Calculated properties

- H_i in low-density a-InGaZnO4 (ρ = 5.24 g/cm³), S6 (168-atom structural model): HISS + transition-state theory with r²SCAN prefactors (remark: a learned potential made the glass; the activation energy is too high, to judge by measurements) log10(D [cm²/s]) (q = +1, T = 100 °C) -21.7, log10(D [cm²/s]) (q = +1, T = 200 °C) -17.5, log10(D [cm²/s]) (q = +1, T = 300 °C) -14.7, log10(D [cm²/s]) (q = +1, T = 400 °C) -12.8